Simulation summary

Al1 Ca4 Ga1 Ir2 Ni2 (C2) by PBEsol -> mean Ni-site bond distance (CN = 3) 2.490 Å